compound & system & functional & remark & change in the mean binding-energy difference O 1s less In 3d (relative to crystalline In2O3, highest of 8 quenched samples) [eV] & run-to-run scatter (1σ, 8 melt-quench runs) of the change in average ΔE$_{B}$(O 1s − In 3d) [eV] & change in the mean binding-energy difference O 1s less Zn 2p (relative to crystalline ZnO, mean over 8 quenched samples) [eV] & change in the mean binding-energy difference O 1s less Zn 2p (relative to crystalline ZnO, lowest of 8 quenched samples) [eV] & change in the mean binding-energy difference O 1s less Zn 2p (relative to crystalline ZnO, highest of 8 quenched samples) [eV] & run-to-run scatter (1σ, 8 melt-quench runs) of the change in average ΔE$_{B}$(O 1s − Zn 2p) [eV] \\
\hline
amorphous InGaZnO4 & defect-free & r2SCAN ΔSCF & such values missed their lab check; a learned potential made the glass & 0.22 & 0.07 & -0.35 & -0.53 & -0.26 & 0.1 \\